According to r2SCAN+U+rVV10 shifted to the HSE06 gap, triclinic Cl₃FeH₄N (P1) has a long-wavelength limit of the optical refractive index n∞ of 1.76, an ε_inf of 3.09, an optical constant n at 589 nm of 1.79, a birefringence Δn at long wavelengths of 0.035, an optical birefringence at 589 nm of 0.042 and an Abbe's number of 35.